Simulation summary

compound, symmetry, case, method, remark, conduction band minimum below the vacuum level [eV], measured
tetragonal WS₃, P4/ncc, "two-dimensional crystal, 1 layer", r2SCAN+D3(BJ), -, 4.67, -
monoclinic BiSbSeTe₂, P2/m, "two-dimensional crystal, 2 layers", HSE, -, 4.39, -
monoclinic Sb₄Se₃Te₃, Pm, "two-dimensional crystal, 2 layers", PBE+D3(BJ), doubtful, 4.80, -
ZnSnN2, R3m, "(11-20) surface, 6.8 Å film", PBE+D3(BJ), -, 4.95, -
tetragonal HfZrO₄, I4̄m2, "(100) face, 4.0 Å film", optB88-vdW, -, 3.15, -
GeSb₂Se₄, -, two-dimensional crystal, PBE0@PBE, doubtful, 4.39, -
trigonal Ge₂SbAuTe₅, P3m1, "(112̄0) face, 4.2 Å film", GGA-PBE, -, 4.00, -
hexagonal NaAuTe, P6₃/mmc, "(112̄0) face, 7.1 Å film", PBE+D4, -, 3.60, -
trigonal Al₂AsP, P3m1, "(112̄0) face, 7.8 Å film", HSE06@PBE, -, 3.61, -
tetragonal GaBP₂, P4̄m2, "(100) face, 15.8 Å film", LDA, -, 4.77, -
monoclinic Ge₂SSe, P2₁/m, "two-dimensional crystal, 1 layer", rev-vdW-DF2, -, 3.50, -
PbF₂, -, "slab cut parallel to the (001) plane, about 8 Å thick", GGA-PBEsol, -, 2.07, -
tetragonal YLuN₂, P4/mmm, "(110) face, 7.1 Å film", GGA-PBE, -, 2.81, -
scheelite CaWO₄, -, "(001) face, 5.8 Å film", GGA-PBE, -, 3.28, -
InGaN2, Cm, "(010) surface, 10.1 Å film", LDA, -, 5.03, -
monoclinic Ga₃As₂Sb, Cc, "(010) face, 10.7 Å film", BLYP, -, 3.51, -
monoclinic WSeS, C2/m, "two-dimensional crystal, 1 layer", PBE+D3(BJ), -, 3.52, -
PtSSe, -, sheet, LDA+SOC, doubtful, 4.43, -
pilsenite (Bi₄Te₃), -, "(112̄0) face, 8.9 Å film", PBE+D3, -, 3.94, -
AgTlSe, Pnma, "(010) surface, 6.9 Å film", r²SCAN, -, 3.74, -
orthorhombic SnGe₅, Imm2, "(010) face, 18.5 Å film, hydrogen-capped", GGA-PBEsol, -, 4.03, -
GaSe, -, "Vac_Se⁰ in a sheet, 36-atom cell", GGA-PBE, -, 4.63, -
hexagonal MgTe, P6₃mc, "(101̄0) face, 4.0 Å film", GGA-PBE, -, 3.03, -
TiO₂(B), -, "(001) face, 12.7 Å film", LDA, -, 4.90, TiO2 (phase not stated): electron affinity = 3.9 eV